First-principles data

amorphous phase of InGaZnO4 (3 K/ps quench), O vacancy (charge +1; the missing O was bonded to 3 Ga; nearest metals Ga at 1.8 Å, Ga at 2.0 Å, Ga at 2.4 Å, Ga at 2.8 Å and Zn at 3.4 Å)
functional: LAK on r2SCAN geometries
remark: not checked against measurements; a learned potential made the glass; this form is never the stable one in HSE06
square root of the second central moment of the full EPR spectrum due to In, Ga and H hyperfine interactions: 62.5 mT
root-mean-square width of the entire electron spin resonance spectrum arising from indium, gallium and hydrogen hyperfine interactions (neglecting the nucleus that broadens it most): 7.1 mT
effective fraction of the ~170-atom cell over which the spin is delocalised (participation ratio): 0.047

methylated a-SiO2 slab modeling SiOCH, bearing 2.8 Si-CH3 groups and 1.4 OH groups per nm², reaction CoCp(CO)2 → Co(C5H5)(CO)* + CO (CoCp(CO)2 = dicarbonyl(cyclopentadienyl)cobalt), 1.45 nm² surface unit cell, gas-phase pressure of 10 Pa
functional: transition-state theory on HSE06-D3(BJ)//r2SCAN+rVV10
remark: r2SCAN+rVV10 missed its lab check on sticking probabilities; one patch of a glass that a learned potential made; the slab may have a lower form; with estimated vibrations
log10(k/s⁻¹) from the adsorbed state at 250 °C: -4.8

clean Ru(0001), NH3 adsorbed on a full inhibitor layer of butanethiol (bound by BuSH → C4H9S* + ½ H2; 5.7 per nm²), 1.57 nm² surface unit cell, gas-phase pressure of 10 Pa
functional: transition-state theory on rev-vdW-DF2//r2SCAN+rVV10
remark: r2SCAN+rVV10 missed its lab check on layers' densities and losses; includes a rearrangement of the surface
log10 of the equilibrium site occupancy (fraction of sites) by the intact molecule at 250 °C, neglecting reactions: -13.3

H2O2 adsorbed on Si(111), with one CH3 on each top Si atom, coverage 0.87 per nm², intact
functional: HSE06-D3//r2SCAN+rVV10
remark: not checked against measurements; at best metastable, as a reacted form is lower in r2SCAN+rVV10
E_ad (negative values indicate attraction to the surface): -0.17 eV